Simulation summary

Formula & Space group & System & Theory & Remark & IP [eV] & experiment \\
\hline
GaScN$_{2}$ (11-20) surface & #156 & 5.1 Å thin film & DFT (PBE) & - & 4.4 & - \\
quartz (silica) & #154 & (0001) facet, 5.4 Å thin film & DFT (PBEsol) & - & 8.3 & SiO2 (amorphous): ionisation energy 9.4 eV \\
ZnMgO$_{2}$ (11-20) surface & #166 & 6.1 Å thin film & DFT (PBE) & - & 4.9 & - \\
RbK5Cl6 & C2/m & (010) surface, 13.4 Å film & HSE06@PBE & - & 6.9 & - \\
InGaSe2 & R3m & sheet, 2 layers & r2SCAN+D4 & doubtful & 5.6 & - \\
GdRbSe$_{2}$ (11-20) surface & #166 & 4.2 Å thin film & DFT (PBEsol) & - & 5.0 & - \\
LaYO3 & P-3m1 & (11-20) surface, 5.6 Å film & DFT (PBE) & - & 3.5 & - \\
hafnium pentatelluride & - & S substituting for Te (STe) (next to 2 Hf and 1 Te) in a sheet, doped with 5% sulfur & DFT (PBE) & doubtful: the k-points may have missed a band edge, or a crossing of bands & 4.4 & - \\